CoRuMnV(110) (space group F$\bar{4}$3m), film 6.2 angstroms in thickness by LDA (remark: doubtful) → density of states within about 0.2 eV of the Fermi level 1.140 states/eV per atom, spin polarisation near the Fermi level 6.03 %, largest spin moment on one atom 3.735 μB
AgAuCuSn (space group P21/m) by PBEsol → density of states within about 0.2 eV of the Fermi level 0.284 states/eV per atom, shear modulus (Hill average) 21.71 GPa, Young's modulus (Hill average) 61.05 GPa, Poisson's ratio (Hill average) 0.406, longitudinal speed of sound in a polycrystal 3.396 km/s, transverse speed of sound in a polycrystal 1.352 km/s
Ni$_{6}$Fe (space group R$\bar{3}$) by r²SCAN+SOC → density of states within about 0.2 eV of the Fermi level 1.024 states/eV per atom, largest spin moment on one atom 3.106 μB, largest orbital moment on one atom, in size 0.049 μB
Mo$_{4}$W$_{2}$Nb(110) (space group Fmmm), film 5.1 angstroms in thickness by PBEsol → density of states within about 0.2 eV of the Fermi level 1.053 states/eV per atom
MoHfAs(10$\bar{1}$0) (space group P$\bar{6}$2m), film 12.2 angstroms in thickness by HSE06 → density of states within about 0.2 eV of the Fermi level 0.372 states/eV per atom
Sr4SnP (space group P4/mmm), (101) surface, 4.4 Å film by HSE12 → density of states within about 0.2 eV of the Fermi level 0.415 states/eV per atom
Sn$_{3}$Pd$_{2}$IrLa$_{3}$(10$\bar{1}$0) (space group P$\bar{6}$2m), film 6.5 angstroms in thickness by r²SCAN+SOC → density of states within about 0.2 eV of the Fermi level 0.502 states/eV per atom
Au$_{2}$YMg$_{2}$(100) (space group I4/mmm), film 8.1 angstroms in thickness by HSE06 (remark: doubtful) → density of states within about 0.2 eV of the Fermi level 0.413 states/eV per atom
Hf2AlC MAX phase (space group P63/mmc) by HSE12 → density of states within about 0.2 eV of the Fermi level 0.222 states/eV per atom
ZrV4Ru5 (space group P4/mmm) by HSE06 → density of states within about 0.2 eV of the Fermi level 0.715 states/eV per atom
Nb$_{2}$CSi (space group P6$_{3}$/mmc) by PBEsol → density of states within about 0.2 eV of the Fermi level 0.361 states/eV per atom, shear modulus (Hill average) 118.0 GPa, Young's modulus (Hill average) 300.7 GPa, elastic constant C11 324.9 GPa, elastic constant C12 139.7 GPa, elastic constant C13 184.6 GPa
ScHfIrCu (space group F-43m), (110) surface, 4.5 Å film by PBEsol → density of states within about 0.2 eV of the Fermi level 0.937 states/eV per atom
MgY2Ag (space group P4/mmm) by HISS → density of states within about 0.2 eV of the Fermi level 0.654 states/eV per atom, mean Fermi velocity 4.800 10⁵ m/s
RuTi$_{3}$Zr$_{2}$N$_{6}$(010) (space group C2/m), film 13.8 angstroms in thickness by HSE06 → density of states within about 0.2 eV of the Fermi level 0.353 states/eV per atom
RuV$_{2}$Ta (space group F$\bar{4}$3m) by HSE06 → density of states within about 0.2 eV of the Fermi level 0.568 states/eV per atom, mean Fermi velocity 5.123 10⁵ m/s
Ga$_{3}$Co$_{7}$(100) (space group C2/m), film 11.3 angstroms in thickness by optPBE-vdW (remark: doubtful: the cells may differ in a second way, such as a distortion that only some of them made, so their differences needn't come from the stated change) → density of states within about 0.2 eV of the Fermi level 1.034 states/eV per atom, spin polarisation near the Fermi level -49.61 %, largest spin moment on one atom 1.467 μB
Ga$_{2}$Ni$_{2}$Sr, (101)-oriented slab, thickness t ≈ 12 Å (ordered-cell indices) by MS-PBEl → density of states within about 0.2 eV of the Fermi level 0.543 states/eV per atom
Ni$_{2}$CoTe$_{2}$(110) (space group Ibam), film 10.3 angstroms in thickness by HISS → density of states within about 0.2 eV of the Fermi level 0.374 states/eV per atom
In$_{2}$Ag$_{3}$Ca$_{2}$(001) (space group C2/m), film 13.1 angstroms in thickness by PBEsol → density of states within about 0.2 eV of the Fermi level 0.528 states/eV per atom
Ni$_{3}$Pd$_{4}$TiGe$_{4}$(001) (space group P$\bar{4}$2m), film 19.2 angstroms in thickness by HSE06 → density of states within about 0.2 eV of the Fermi level 0.363 states/eV per atom, spin polarisation near the Fermi level -3.92 %, largest spin moment on one atom 1.062 μB
Ta3W2Mo3 (space group Immm), (010) surface, 6.7 Å film by r2SCAN → density of states within about 0.2 eV of the Fermi level 0.863 states/eV per atom
AlInPt$_{2}$Mg$_{4}$(11$\bar{2}$0) (space group P$\bar{6}$m2), film 11.2 angstroms in thickness by PBEsol → density of states within about 0.2 eV of the Fermi level 0.520 states/eV per atom
Al$_{4}$Ag$_{2}$La$_{3}$(110) (space group C2/m), film 8.5 angstroms in thickness by r2SCAN → density of states within about 0.2 eV of the Fermi level 0.692 states/eV per atom
Ga$_{3}$ZnCa(100) (space group I$\bar{4}$m2), film 4.2 angstroms in thickness by r2SCAN (remark: doubtful) → density of states within about 0.2 eV of the Fermi level 0.366 states/eV per atom